DFT results

M-niobium pentoxide, +2% uniaxial strain parallel to [110] / HSE06 / mean lateral strain ε$_{lat}$ -0.380 %
GeGa$_2$Te$_4$ (space group R$\bar{3}$m) / r2SCAN+rVV10 / calculated density 6.319 g cm⁻³ / mean nearest-neighbour (NN) spacing 2.785 Å / unit cell dimension a 4.051 Å / c-axis lattice parameter 40.08 Å / ⟨d⟩ from the Ga site to its 6 NNs 2.878 Å
CaGeS2O8 (space group R-3m) / r2SCAN / reciprocal of the direction-averaged inverse hole effective mass 1.390 m₀
Mn$_2$Pt$_3$Au$_3$ (space group Pmmm) / HSE06 / volume per atom 16.0 Å^3/atom
SrAg$_6$As$_2$ (space group P4/mmm), at 6 GPa / PET-MAD-S 1.6 (machine-learned potential) / volume per atom 18.6 Å^3/atom
NbZnCd$_2$In$_3$ (space group C2/m) / r2SCAN / volume per atom 21.9 Å^3/atom
Cu$_2$HgTiS$_4$ (space group I$\bar{4}$2m), +0.75% uniaxial strain parallel to [100] / PBE0 / computed band gap 1.97 eV
Mn2Fe3Pt2Co (space group Pmm2) / SevenNet-l3i5 (machine-learned potential) / volume per atom 12.6 Å^3/atom
In$_8$NAs$_4$Sb$_3$ (space group R3m) / PET-OMat-S (machine-learned potential) (remark: without LO-TO splitting) / highest-frequency Γ mode without LO–TO splitting 463 cm-1
Co3B2 (space group P4/mbm), at 6 GPa / r2SCAN / magnetization M 0.52 μB per atom
C$_8$H$_5$ClN$_4$ (space group P$\bar{1}$), (001) in-plane biaxial strain of -0.5% / CHGNet 0.3.0+D3(BJ) (machine-learned potential) / energy relative to the unstrained structure 0.625 meV/atom / direction-averaged in-plane stress σ$_{ip}$ (positive for tension) 0.290 GPa
Al2Co (space group I41/amd) / MACE-MPA-0 (machine-learned potential) / volume per atom 14.0 Å^3/atom